Computed values

gaseous NbI, name: niobium monoiodide / ωB97M-V//ωB97X-D3(BJ) / spin multiplicity of the ground state 5